Relaxed structures from a DFT study of interstitial O near the interface of amorphous Al2O3 on amorphous In3GaZn2O8

They can include metastable forms and reference structures, such as a clean host or a free molecule. Learned potentials proposed many of the starting structures, and made any amorphous part.

A periodic cell (Al104Ga20In60O317Zn40, charge +1, net moment 1 μB), relaxed in HSE06:
541
Lattice="11 11 0 -11 11 0 0 0 26.1985" pbc="T T T"
O -3.447 9.458 0.22
O 0.331 10.136 0.221
O 0.327 21.014 0.19
In -2.728 3.517 0.294
O 7.528 9.423 0.266
In -2.773 14.498 0.41
O 5.484 7.143 0.609
O -5.423 7.152 0.598
In 2.59 14.772 0.63
In 2.593 3.629 0.703
Zn -7.39 11.244 0.721
Zn -4.121 11.21 0.739
Zn 6.906 11.183 0.818
Zn 3.575 11.35 0.762
O -1.963 5.266 1.002
In -0.184 6.256 0.983
O -1.719 16.127 0.985
Ga -5.286 16.259 1.039
Ga -5.216 5.277 1.053
O 1.295 7.789 1.117
In -1.612 9.219 1.089
O -5.013 14.167 1.142
O 6.008 14.168 1.127
In 3.504 18.445 1.105
O 1.335 18.695 1.149
In -1.6 20.081 1.074
In 3.434 7.444 1.163
O 3.821 5.189 1.408
O 3.901 16.212 1.408
In 0.123 17.003 1.427
Zn 0.064 2.185 1.54
Zn 0.065 13.474 1.602
O -1.795 2.318 1.656
O -7.706 9.607 1.729
O -1.797 13.244 1.721
O 3.267 9.669 1.76
O -7.591 12.904 1.823
O 3.307 13.05 1.894
Zn -9.657 9.679 1.966
Zn 1.334 9.75 1.985
O 1.072 15.005 2.275
O -1.457 7.559 2.411
O -5.078 11.066 2.414
O -1.529 18.463 2.382
O 1.351 3.3 2.518
O 5.847 11.099 2.451
O -2.108 10.513 2.639
O 8.864 10.507 2.57
O -10.11 11.624 2.578
O 0.887 11.85 2.568
O -4.435 16.628 2.7
Zn -2.512 16.714 2.671
O -4.458 5.669 2.775
Zn -2.511 5.754 2.794
In -5.64 13.041 2.765
In 5.359 13.12 2.766
O 0.843 5.956 2.991
O -7.052 7.247 3.172
O 4.069 7.227 3.202
Zn 4.025 5.025 3.359
Ga -8.689 12.632 3.38
Zn 4.129 16.167 3.419
Zn -2.139 2.707 3.479
Ga -0.643 11.197 3.505
Ga 2.372 12.593 3.475
Zn -2.145 13.738 3.538
In -6.747 9.475 3.581
In 4.332 9.526 3.55
Ga 10.332 11.029 3.551
O 0.575 17.493 3.625
O 0.253 9.545 3.674
O 0.215 20.367 3.662
O 0.81 6.927 3.848
O -3.837 12.953 3.947
O 7.167 12.96 3.936
O -1.501 4.48 4.006
O -1.569 15.515 4.015
Ga -0.96 8.037 4.149
Ga -0.815 18.702 4.113
O 6.161 8.943 4.249
O -4.89 8.951 4.242
In -3.741 10.697 4.168
In 7.284 10.711 4.173
O -7.414 11.417 4.213
O -6.276 14.444 4.151
O 4.748 14.504 4.165
O 3.577 11.417 4.265
In 0.646 15.438 4.33
Zn 2.33 18.098 4.292
In 0.637 4.105 4.356
In 6.371 6.882 4.478
O -0.941 1.513 4.564
In -4.624 6.919 4.576
O -0.97 12.543 4.644
O 2.625 5.154 4.833
O 2.669 16.264 4.843
Zn 3.06 6.987 4.868
O 1.772 13.595 4.896
O 1.831 2.441 5.021
O -2.491 7.207 4.958
O -2.506 18.15 4.974
O -8.077 8.716 5.223
O 3.072 8.843 5.287
Zn 1.254 9.457 5.387
Zn 1.143 20.437 5.415
O -2.163 10.155 5.583
O 8.87 10.21 5.576
In -4.697 13.896 5.596
In 6.319 13.912 5.599
O -4.12 5.028 5.673
O -4.2 16.042 5.663
O -0.184 8.154 5.893
O -0.208 19.065 5.915
In -2.024 4.987 6.043
Zn -6.661 11.526 5.997
O -4.623 11.511 6.004
O 6.359 11.507 5.994
Zn 4.342 11.551 6.043
In -2.076 16.007 6.042
O 4.898 6.877 6.123
O 0.124 4.899 6.206
In 3.097 3.83 6.281
O -5.87 6.927 6.268
In 3.107 14.908 6.255
O 0.077 15.85 6.297
In -1.87 12.056 6.487
In 9.199 12.088 6.47
Zn 1.153 12.598 6.531
Zn 1.229 1.492 6.647
O -6.453 13.395 6.639
O 4.535 13.432 6.614
O -2.878 2.966 6.731
O -2.904 13.981 6.741
In -2.162 19.406 6.807
In -2.117 8.427 6.895
O -9.902 10.596 6.909
O 1.189 10.664 6.857
Zn 0.393 6.607 7.008
In -7.126 8.268 7.115
Zn 0.341 17.559 7.088
In 3.994 8.379 7.208
Zn -5.138 5.485 7.315
Zn -5.232 16.471 7.264
O -0.378 2.122 7.451
O -0.414 13.02 7.508
O -1.633 6.417 7.613
O -6.691 10.302 7.572
O -1.703 17.421 7.629
O 4.34 10.39 7.659
O 2.145 2.778 7.83
O 1.814 7.787 7.83
O 2.126 13.821 7.763
O 7.101 8.722 7.915
O 1.763 18.738 7.878
O -3.841 8.739 7.975
In -4.576 10.761 8.005
In 6.47 10.795 8.013
O 4.13 4.722 8.085
O 4.168 15.721 8.092
Ga 0.947 9.486 8.212
Ga 0.897 20.422 8.27
O -2.646 11.55 8.396
O 8.397 11.57 8.381
In -6.972 13.509 8.735
In 4.016 13.539 8.705
O -0.805 9.138 8.774
In -3.23 13.791 8.844
In 7.792 13.791 8.838
O -0.856 20.129 8.827
O -4.167 4.833 8.905
O -5.029 12.715 8.95
O 5.974 12.736 8.938
O -4.223 15.849 8.882
In 0.364 3.001 9.141
In 0.352 14.009 9.113
Zn -2.355 5.602 9.236
O -6.635 8.024 9.209
O 4.405 8.068 9.249
Zn -2.404 16.599 9.239
O -1.563 3.846 9.708
O -1.59 14.85 9.712
Zn 2.255 7.527 9.797
O 1.854 9.657 9.821
Zn 2.252 18.493 9.828
In -4.452 8.148 9.877
In 6.574 8.158 9.883
O -9.178 9.618 9.858
In -7.04 10.069 9.86
In 3.992 10.141 9.914
In 4.803 5.211 10.047
O -7.692 12.021 9.993
O 3.285 12.088 10.011
In 4.797 16.224 10.05
O -4.928 10.172 10.169
O 6.121 10.185 10.174
In -1.745 11.109 10.196
In 9.268 11.081 10.195
O -0.097 1.271 10.302
Ga -0.862 8.072 10.338
O -0.122 12.31 10.34
O 1.796 3.786 10.405
O -2.506 7.204 10.392
O 1.777 14.77 10.4
O -2.523 18.195 10.415
Ga -0.873 19.051 10.378
O 0.513 6.932 10.618
Zn -9.444 11.431 10.676
Zn 1.524 11.441 10.667
O -6.406 14.264 10.723
O 4.601 14.278 10.716
O 0.498 17.905 10.65
Zn -5.046 12.634 10.946
O -3.035 12.691 10.894
Zn 5.969 12.7 10.945
O 7.98 12.684 10.878
O 3.192 6.341 11.027
O -5.013 6.522 11.13
O 5.989 6.513 11.134
O 3.189 17.32 11.064
O -1.172 9.53 11.511
O -1.183 20.518 11.543
Ga -8.04 13.843 11.589
Ga 2.961 13.805 11.56
In 1.396 5.359 11.842
In -1.811 2.984 11.893
In -1.801 13.979 11.902
In 1.391 16.325 11.867
O -7.291 9.534 12.025
O 3.729 9.544 12.025
Zn -3.157 6.421 12.146
Zn -3.166 17.416 12.17
In -6.538 7.483 12.303
In 4.47 7.483 12.288
O 2.088 12.342 12.311
O -8.907 12.371 12.309
O -0.168 4.002 12.409
O -0.182 15.008 12.464
O -3.085 4.553 12.597
O -3.054 15.558 12.649
O -4.796 8.548 12.728
O 6.216 8.547 12.722
O -5.66 12.223 12.706
O 5.359 12.227 12.695
O 2.894 4.176 12.848
Zn -5.51 10.333 12.824
Zn 5.529 10.341 12.819
O 2.885 15.126 12.846
O -0.983 1.421 13.309
Ga -1.096 8.984 13.3
O -0.979 12.417 13.317
Ga -1.096 19.979 13.326
O -2.325 7.603 13.493
O -2.321 18.591 13.521
Ga 0.836 1.462 13.605
Ga 0.842 12.456 13.613
O 0.607 8.398 13.734
In -8.551 9.45 13.673
In 2.453 9.447 13.658
O 0.607 19.398 13.758
O 0.853 5.697 13.978
O 3.397 7.523 14.002
O 0.87 16.683 14.022
O 3.394 18.533 14.021
Al -0.062 4.237 14.132
Ga -5.103 13.037 14.225
Ga 5.9 13.052 14.217
Al -0.048 15.223 14.192
Al -3.485 4.228 14.287
O -5.334 14.881 14.271
O 5.672 14.892 14.258
Al -3.502 15.211 14.316
Zn 3.837 4.485 14.394
Zn 3.836 15.472 14.382
O -3.296 13.416 14.469
O 7.706 13.426 14.457
In -3.891 8.512 14.602
In 7.109 8.507 14.605
O -9.647 10.98 14.57
O 1.345 10.958 14.562
O 0.921 2.911 14.737
O -4.663 10.457 14.693
O 6.355 10.457 14.691
O -1.589 9.944 14.823
O 9.415 9.951 14.842
O 0.942 13.888 14.757
Al 0.726 7.099 14.942
O -1.58 4.519 14.983
Al 0.734 18.099 14.965
O -1.544 15.476 15.116
In -1.853 12.089 15.221
In 9.135 12.096 15.217
O -3.736 5.71 15.361
O -3.724 16.692 15.385
O -7.951 9.39 15.738
O 3.049 9.37 15.723
O 4.037 5.772 15.925
Al -2.039 5.961 15.942
O -0.816 7.259 15.853
Al -7.374 7.637 15.866
Al 3.621 7.624 15.852
O -5.759 12.575 15.944
O 5.254 12.577 15.936
O 4.042 16.772 15.914
O -0.807 18.267 15.876
O -5.39 7.682 15.961
O 5.61 7.677 15.951
Al -2.038 16.981 15.985
O 1.9 6.867 16.206
O 1.911 17.886 16.226
O 2.996 3.535 16.287
Al -1.249 8.966 16.298
Al -9.187 10.544 16.277
Al 1.814 10.523 16.261
Al -4.856 11.068 16.309
Al 6.147 11.067 16.304
O 3.013 14.531 16.293
Al -1.245 19.975 16.32
Al -5.241 5.858 16.405
Al 5.754 5.857 16.41
Al 1.198 2.659 16.493
Al 1.231 13.647 16.523
O -2.936 8.489 16.622
O 8.066 8.476 16.627
O -0.634 2.088 16.688
Al 2.363 5.195 16.717
O -0.609 13.068 16.697
Al 2.375 16.2 16.701
O -3.173 11.416 16.787
O 7.824 11.418 16.801
O 0.276 9.719 16.928
O 2.058 12.137 16.873
O -8.977 12.166 16.898
O 0.278 20.738 16.943
Al -6.47 13.879 16.96
Al 4.544 13.877 16.959
O 0.649 15.333 17.032
O 0.634 4.315 17.076
O -5.276 15.189 17.237
O 5.735 15.189 17.238
O 5.489 9.849 17.399
O -5.512 9.854 17.407
Al -1.224 14.611 17.353
Al -1.232 3.582 17.45
O -2.116 5.158 17.516
Al -4.474 8.283 17.495
Al 6.525 8.277 17.495
O -2.112 16.195 17.572
O -2.959 13.912 17.805
O -7.167 7.766 17.866
O 3.835 7.752 17.867
O 8.031 13.897 17.87
O -4.378 6.415 17.978
O -4.394 17.418 17.971
Al -3.734 4.479 18.125
Al -3.742 15.473 18.116
O -8.427 10.287 18.223
O 2.58 10.257 18.213
Al -6.936 9.42 18.337
Al 4.074 9.406 18.337
Al -3.09 12.26 18.331
Al 7.905 12.238 18.359
O 4.198 13.031 18.446
O 2.526 5.314 18.468
O -6.813 13.058 18.457
O 2.535 16.32 18.453
Al 0.821 9.624 18.661
Al 2.532 12.134 18.697
Al -8.469 12.163 18.719
Al 0.82 20.642 18.68
O 1.427 13.59 18.772
O 1.407 2.585 18.859
Al 2.687 17.98 18.949
Al 2.69 6.974 18.958
Al 1.087 4.384 19.107
O -4.541 11.648 19.149
Al 1.084 15.391 19.065
O -0.824 3.507 19.241
O 1.306 8.006 19.156
O -4.192 8.564 19.248
O 6.797 8.554 19.25
O 6.457 11.613 19.178
O -0.798 14.522 19.159
O 1.315 19.028 19.177
O -0.856 9.109 19.279
O -1.677 11.912 19.342
O -0.869 20.106 19.263
O 9.308 11.9 19.388
O 0.03 16.783 19.446
O 0.015 5.76 19.497
O 0.78 11.227 19.53
Al -0.122 12.878 19.498
Al -0.128 1.863 19.579
O -10.246 11.214 19.592
Al -3.795 6.842 19.701
Al -3.809 17.823 19.695
O -3.508 4.771 19.888
Al -0.347 7.458 19.929
Al 5.053 12.556 19.95
O -3.521 15.769 19.87
Al -1.581 16.067 19.926
Al -0.355 18.461 19.911
Al -1.581 5.06 20.034
Al -5.937 12.582 19.962
O -2.097 17.835 20.035
O -2.09 6.831 20.076
O -6.49 9.394 20.13
O 4.508 9.389 20.135
Al -1.535 10.388 20.241
Al -4.644 10.035 20.268
Al 6.357 10.009 20.286
Al 9.462 10.361 20.261
O -7.664 11.916 20.395
O 3.341 11.895 20.394
O 3.423 17.804 20.541
O 3.403 6.806 20.559
O 1.813 4.34 20.927
O -5.077 6.43 20.884
O 5.902 6.413 20.87
O 5.886 13.871 20.938
O 1.824 15.33 20.887
O -3.047 10.254 21.037
O -5.106 13.869 20.967
O 7.952 10.205 21.074
O 0.438 12.931 21.237
O 0.407 1.911 21.318
Al -6.191 7.805 21.29
Al 4.792 7.786 21.289
Al -4.884 15.662 21.32
Al 6.11 15.678 21.31
Al 0.942 11.223 21.419
O -5.449 11.406 21.367
O 5.556 11.396 21.399
O 2.054 9.855 21.547
Al -7.226 10.521 21.457
Al 3.77 10.494 21.477
Al -10.08 11.188 21.491
O 0.161 7.455 21.632
O -8.932 9.837 21.553
O -1.185 15.663 21.612
Al 2.929 16.513 21.623
O 0.129 18.448 21.628
O -1.207 4.651 21.73
Al 2.924 5.521 21.66
O -0.604 10.455 21.713
O -0.615 21.379 21.741
O -4.854 8.837 21.951
O 6.123 8.802 21.953
Al 1.365 3.107 22.1
Al 1.352 14.117 22.072
O 4.334 4.586 22.217
O 4.347 15.59 22.2
Al -4.512 12.71 22.298
Al 6.436 12.74 22.252
Al 1.681 8.187 22.395
Al 1.697 19.152 22.38
Al 0.089 16.762 22.501
Al 0.129 5.787 22.583
O -7.396 8.258 22.586
O 3.601 8.309 22.586
Al 7.532 9.507 22.633
Al -3.465 9.628 22.623
O 8.123 13.18 22.723
O -2.852 13.321 22.68
O -3.837 4.8 22.823
O 1.899 6.345 22.831
O -3.84 15.874 22.828
O 1.864 17.302 22.784
Al -2.26 3.926 22.951
O -8.25 13.396 22.998
O 2.746 13.432 22.989
Al -2.195 15.124 22.967
O -7.036 10.912 23.267
O 3.954 10.925 23.288
O 0.61 15.053 23.319
O 0.694 4.07 23.371
Al -0.558 10.08 23.41
O -10.005 11.402 23.423
O 0.981 11.464 23.414
O -2.064 19.798 23.434
Al -0.599 20.881 23.404
O -2.039 8.984 23.455
O -4.002 11.111 23.537
Al -6.888 14.398 23.513
Al 4.124 14.411 23.508
O 7.023 10.973 23.623
O -5.437 13.404 23.684
O 5.558 13.369 23.675
O -1.204 16.846 23.773
O -0.993 6.059 23.886
O 0.721 8.876 23.867
Al -8.368 11.842 23.865
Al 2.622 11.877 23.856
O 0.735 19.774 23.861
O -5.991 6.432 24.071
O 4.959 6.431 24.073
Al -4.45 5.747 24.221
Al -6.88 7.882 24.21
Al 4.092 7.891 24.214
Al 8.35 12.18 24.218
Al -4.505 16.742 24.235
Al -5.607 10.784 24.304
Al -2.464 12.561 24.253
Al -1.764 7.479 24.379
Al 5.363 10.765 24.351
Al -1.803 18.319 24.442
O 9.776 11.189 24.526
O -1.673 3.495 24.591
O -1.186 11.369 24.565
O -1.685 14.36 24.597
O -3.448 7.121 24.788
O -5.639 9.087 24.8
O 5.338 9.072 24.821
O -3.498 18.078 24.869
Al 0.058 3.771 24.956
Al 0.042 14.881 24.956
Al 0.504 0.506 25.285
Al 0.506 11.655 25.346
O -7.033 14.365 25.299
O 3.993 14.369 25.286
O 2.791 8.066 25.368
O 2.801 19.005 25.352
O -8.676 11.547 25.529
O 2.323 11.612 25.53
O -4.439 4.592 25.559
Al 1.036 8.54 25.616
O 7.445 12.734 25.633
O -3.562 12.788 25.639
Al -5.342 13.574 25.581
Al 5.666 13.568 25.589
O -4.458 15.594 25.579
Al 0.998 19.366 25.627
O 0.383 2.211 25.785
O -0.789 7.877 25.82
Al -4.468 8.192 25.788
Al 6.486 8.178 25.835
O -5.822 11.734 25.79
O 5.165 11.737 25.827
O 0.448 13.363 25.849
O -0.771 18.744 25.79
O 1.026 15.953 25.961
O 0.907 4.76 26.166
